DFT results

the gas-phase ion-pair formation e⁻ + WCp(CO)2(NO) → W(CO)2(NO)⁺ + Cp⁻ + e⁻ by B2GP-PLYP-D3(BJ)//ωB97X-D3(BJ) (remark: not checked against measurements) => thermochemical threshold energy at 0 K 11.02 eV
gas-phase ion-pair formation e⁻ + SiBr(OMe)3 → Si(OMe)3⁺ + Br⁻ + e⁻ by B2GP-PLYP-D3(BJ)//ωB97X-D3(BJ) (remark: not checked against measurements) => thermochemical threshold energy at 0 K 7.13 eV
gas-phase dissociative electron attachment e⁻ + GeCl3(NEtMe) → GeCl2(NEtMe) + Cl⁻ by PBE0-D3(BJ)//ωB97X-D3(BJ) (remark: not checked against measurements) => thermochemical threshold energy at 0 K 0.17 eV
the gas-phase dissociative ionization e⁻ + Hacnac → CH3NHC(CH)CH3 + CH3CO⁺ + 2 e⁻, parent molecule: 4-methylamino-3-penten-2-one by ωB97M-V//ωB97X-D3(BJ) => thermochemical threshold energy at 0 K 11.53 eV
the gas-phase dissociative ionization e⁻ + BH(NHMe)2 → B(NHMe)2 + H⁺ + 2 e⁻ by PBE0-D3(BJ)//ωB97X-D3(BJ) (remark: not checked against measurements) => thermochemical threshold energy at 0 K 18.02 eV
gas-phase dissociative electron attachment e⁻ + InMe(NMe2)2 → InMe(NMe2)⁻ + NMe2 by B2GP-PLYP-D3(BJ)//ωB97X-D3(BJ) (remark: not checked against measurements) => thermochemical threshold energy at 0 K 0.90 eV
the gas-phase ion-pair formation e⁻ + HfF3(NH2) → HfF3⁺ + NH2⁻ + e⁻ by PBE0-D3(BJ)//ωB97X-D3(BJ) (remark: not checked against measurements) => thermochemical threshold energy at 0 K 12.02 eV
electron-impact fragmentation of CH3CF3 gas into a rearranged CF3CH2⁺ cation and the atomic anion H⁻, parent molecule: 1,1,1-trifluoroethane by ωB97M-V//ωB97X-D3(BJ) (remark: not checked against measurements) => thermochemical threshold energy at 0 K 12.60 eV